ordered Cu2CdSiTe1.5S2.5 (space group Pm, No. 6)
functional: HSE06
mass density: 4.976 g/cm^3
average nearest-neighbor distance: 2.321 Å
cell length a: 6.657 Å
cell length b: 7.994 Å
c-axis lattice parameter: 6.761 Å
conventional unit-cell parameter β: 90.22 degrees